RPBE predicts that La2RuAlO6 (space group P4/mmm) (remark: doubtful) has a largest local spin magnetic moment μ_spin of 0.473 μ_B.

PBE+U predicts that LiTl2FeF6 (space group Fm-3m, #225) has a largest local spin magnetic moment μ_spin of 4.420 μ_B.

PBE0 gives cubic perovskite KNiF3 (remark: not the ground state) a largest local spin magnetic moment μ_spin of 1.828 μ_B. In experiments on it, the ordered moment is 2.2 μB (cubic, for Ni, 4.2 K).

DFT (r2SCAN) predicts that V4TlO10 (space group C2/m) has a largest local spin magnetic moment μ_spin of 0.440 μ_B.